cubic Y2O3, V(O)–Si(Y), charge state -1, at the Y site coordinated by 6 O at 2.25–2.33 Å | DFT-r2SCAN (remark: such values missed their lab check, which had only other elements) | initial-state Y 3d binding-energy shift from the perfect crystal (one atom 3.0 Å from the defect's centre) -0.05 eV | initial-state Y 3d binding-energy shift from the perfect crystal (one atom 3.1 Å from the defect's centre, the lower in value of 2 sorts there) -0.17 eV | initial-state Y 3d binding-energy shift from the perfect crystal (one atom 3.1 Å from the defect's centre, the higher in value of 2 sorts there) -0.11 eV | initial-state Y 3d binding-energy shift from the perfect crystal (one atom 3.6 Å from the defect's centre) -0.26 eV | initial-state Y 3d binding-energy shift from the perfect crystal (one atom 3.7 Å from the defect's centre) -0.18 eV | initial-state Y 3d binding-energy shift from the perfect crystal (one atom 4.1 Å from the defect's centre) -0.64 eV